CHCHC* dissociation to CCHC* + H* at the (0001) surface of ruthenium by RPBE//rev-vdW-DF2 => activation barrier from the adsorbed reactant 0.70 eV
reaction Rh(acac)* → Rh* + acac* on Rh(111), acac: acetylacetonate by r2SCAN+rVV10//rev-vdW-DF2 (remark: the same calculation in rev-vdW-DF2 missed its lab check; the saddle has no imaginary mode on a rigid slab; the slab's lower magnetic state isn't used) => activation barrier from the adsorbed reactant 0.44 eV
CH₃CH₂NHCH₃* dissociation to CH₃NHCH₂CH₂* + H* at the (111) surface of nickel by r2SCAN+rVV10//rev-vdW-DF2 (remark: the same calculation in rev-vdW-DF2 missed its lab check) => activation barrier from the adsorbed reactant 0.74 eV, energy of the transition state relative to the gas-phase reactant -0.60 eV
*SiCl₂F → *SiCl₂ + *F on NbSi₂(101̄2) (Si-terminated) by optB88-vdW//rev-vdW-DF2 (remark: the same calculation in rev-vdW-DF2 missed its lab check; the saddle has no imaginary mode on a rigid slab) => activation barrier from the adsorbed reactant 0.29 eV
reaction Mo((CH3)3CN)2(N(CH3)2)* → Mo((CH3)3CN)(N(CH3)2)* + (CH3)3CN* on Mo(111) by rev-vdW-DF2 (remark: this method missed its lab check) => activation barrier from the adsorbed reactant 0.32 eV
Hf(NH₂)Cl* → Hf(NH)Cl* + H* on Hf/N-terminated HfN(100) by r2SCAN+rVV10//rev-vdW-DF2 (remark: the same calculation in rev-vdW-DF2 missed its lab check; the program warned about an electronic state; the barrier may be too low, as DFT didn't follow the whole path) => activation barrier from the adsorbed reactant 0.83 eV
SiCH₃* dissociation to CH₃* + Si* at the (111) surface of copper by RPBE//rev-vdW-DF2 => activation barrier from the adsorbed reactant 1.78 eV
H loss from adsorbed HCN to give CN* and H* on β-Mo₂N(001) with Mo/N termination by rev-vdW-DF2 (remark: this method missed its lab check) => activation barrier from the adsorbed reactant 0.27 eV, energy of the transition state relative to the gas-phase reactant -2.13 eV
reaction Al(EtCp)(CH3)2* → Al(EtCp)(CH3)* + CH3* on Al/Ni-terminated NiAl(110) by r2SCAN+rVV10//rev-vdW-DF2 (remark: the same calculation in rev-vdW-DF2 missed its lab check) => activation barrier from the adsorbed reactant 0.41 eV, energy of the transition state relative to the gas-phase reactant -1.19 eV
*AlH(CH₃)F → *AlH(CH₃) + *F on Al₃Ta(110) (Al-terminated) by r2SCAN+rVV10//rev-vdW-DF2 (remark: the same calculation in rev-vdW-DF2 missed its lab check; the top lies below the separated reactants or products) => activation barrier from the adsorbed reactant 0.69 eV, energy of the transition state relative to the gas-phase reactant -1.62 eV
*AlHI₂ → *AlHI + *I on Al₃Ti(110) (Al-terminated) by r2SCAN+rVV10//rev-vdW-DF2 (remark: the same calculation in rev-vdW-DF2 missed its lab check) => activation barrier from the adsorbed reactant 0.28 eV, energy of the transition state relative to the gas-phase reactant -2.21 eV
the reaction CF2C(O)CC(CF3)O* → CF3C(O)CC(CF)O* + F* on Al-terminated θ-CuAl2(001) by rev-vdW-DF2 (remark: this method missed its lab check; the surface itself rearranges) => activation barrier from the adsorbed reactant 0.33 eV